DFT results

| Crystal | Symmetry | Theory | Result |
|---|---|---|---|
| monoclinic Rh2SiSb | P21/m | DFT-r2SCAN | elastic stiffness C11 328 GPa; elastic stiffness C12 122 GPa; elastic stiffness C13 118 GPa; elastic stiffness C22 237 GPa; elastic stiffness C23 131 GPa; elastic stiffness C33 229 GPa |
| Ti4GePN2 | P-6m2 | DFT-r2SCAN | nearest-neighbour Ti–N distance 2.10 angstrom; nearest-neighbour Ti–P distance 2.48 angstrom; nearest-neighbour Ti–Ge distance 2.71 angstrom |
| hexagonal La3RuBi | P63/mmc | r²SCAN+rVV10 | heat of formation -0.7 eV/atom |
| cubic CaNi4Sn12 | Im-3 | DFT-r2SCAN | computed bandgap 0.0 eV |
| monoclinic Zn4CrSe5 | Cm | DFT-HSE06 | computed bandgap 0.7 eV |
| orthorhombic CsNaLiH3 | Cmcm | DFT-r2SCAN | nearest-neighbour Li–H distance 1.90 angstrom; nearest-neighbour Na–H distance 2.26 angstrom; nearest-neighbour Cs–H distance 3.03 angstrom |
| cubic FrLa3F10 | Fm-3m | DFT-r2SCAN | average QTAIM atomic volume of Fr 35.7 Å3; average QTAIM atomic volume of La 17.8 Å3; average QTAIM atomic volume of F 15.0 Å3 |
| Pd2AsO4 | P-1 | DFT-r2SCAN | 2p orbital population per O atom (occupied states) 4.9; O 2p-band center vs. EF (occupied states) -4.41 eV |
| CaAlOsO6 | P-31c | DFT-r2SCAN | magnetic moment 0.1 μ_B/atom |
| RbLaMgCl6 | P-31c | r²SCAN+rVV10 | VB1–VB2 splitting 0.00 eV |
| rock-salt neodymium antimonide | - | r²SCAN+rVV10 | N_5d(EF) of Nd in states/(eV·Nd atom) 0.12; N_5s(EF) of Sb in states/(eV·Sb atom) 0.00; N_5p(EF) of Sb in states/(eV·Sb atom) 0.10 |
| C8H12N2S2Zn2 | Cmc21 | r²SCAN+rVV10 | electron effective mass along c 3.0 m0; b-axis electron effective mass 4.1 m0 |
| benavidesite (Pb4MnSb6S14) | - | DFT-HSE06 | computed minimum direct energy gap 1.79 eV; computed E_gap with SO coupling 1.73 eV |
| orthorhombic Sc5Pd6Ga | Immm | DFT-r2SCAN | 3d orbital population per Sc atom (occupied states) 1.7; Sc 3d-band center vs. EF (occupied states) -2.58 eV; 4d orbital population per Pd atom (occupied states) 9.3; Pd 4d-band center vs. EF (occupied states) -3.69 eV; 4s orbital population per Ga atom (occupied states) 1.3; Ga 4s-band center vs. EF (occupied states) -6.66 eV |
| orthorhombic Cs3Br2Cl | Immm | r²SCAN+rVV10 | abs(CQ) for Cl 0.860 MHz; highest NQR transition frequency for Cl 0.468 MHz |
| hexagonal YPd3Zn2 | P6/mmm | DFT-r2SCAN | electronic density of states at the Fermi level N(EF) 0.42 per eV per atom |
| RbLuZnSe3 | Cmcm | r²SCAN+rVV10 | heat of formation -1.6 eV/atom |
| tetragonal LaNi9Ge2 | I41/amd | DFT-r2SCAN | unscreened Drude plasma frequency ħω_p 2.69 eV; minimum unscreened ħω_p over polarizations 2.10 eV; ħω of the lowest plasmon 14.28 eV; LSPR quality factor −ε′/ε″ (λ = 633 nm) 0.52; solar-weighted absorptance of an optically thick sample 34 %; luminous transmittance of a 10 nm thick film 23 % |
| monoclinic Tl2IrBr2F4 | C2/m | r²SCAN+rVV10 | average Bader charge of Tl 0.81 e; average Bader charge of Ir 1.76 e; average Bader charge of Br -0.39 e; average Bader charge of F -0.65 e |
| hexagonal InTaS2 | P63/mmc | r²SCAN+rVV10 | reflectance (λ = 450 nm) 40 %; reflectance (λ = 550 nm) 34 %; reflectance (λ = 633 nm) 34 %; reflectance (λ = 650 nm) 36 % |
| rhombohedral SiP2S6 | R3 | r²SCAN+rVV10 | mh (∥ ab) 1.3 m0; hole mass parallel to the c-axis 8.0 m0 |
| triclinic Ag2SnAsSe4 | P1 | DFT-r2SCAN | density of states at the Fermi level with spin-orbit coupling 0.46 per eV per atom |
| orthorhombic La5Sn2Ge | Pbam | DFT-r2SCAN | 5p orbital population per Sn atom (occupied states) 3.1; Sn 5p-band center vs. EF (occupied states) -1.47 eV; 4s orbital population per Ge atom (occupied states) 1.3; Ge 4s-band center vs. EF (occupied states) -7.87 eV; 4p orbital population per Ge atom (occupied states) 2.9; Ge 4p-band center vs. EF (occupied states) -1.70 eV |
| orthorhombic Cs3KS4 | Immm | r²SCAN+rVV10 | computed minimum direct energy gap 1.76 eV |